## TiN(111), with a full layer of O in the places of the next N, and H on one O in three, surface Ti atom (bonded to 2 O and 3 N, and to O of the adsorbate; 1.1 Å below the adsorbate-free surface's top heavy atom; one of 3 alike) beside reacted OH (split into O (on Ti) and H2O (with OH from the slab, with no bond to the surface)), coverage 1.08 per nm²
PBEsol ΔSCF on r2SCAN+rVV10 geometries results
remark: its lab check passed, but had no case like this; an idealized termination; its calibration, in a metal, may not carry over; other products may be lower
Ti 2p3/2 XPS peak position on a Fermi-referenced binding-energy scale calibrated with one measured line: 455.30 eV

## a-SiO2 slab with 4.1 surface OH per nm², MoOCl4 adsorbed on a full inhibitor layer of ethanol (bound by EtOH + OH* → C2H5O* + H2O; 3.4 per nm²), surface cell area 1.45 nm²
transition-state theory on rev-vdW-DF2//r2SCAN+rVV10 results
remark: not checked against measurements; one patch of a glass that a learned potential made; the slab has a lower form; with estimated vibrations
log10 of the molecular desorption rate constant in s⁻¹ at 250 °C: 12.3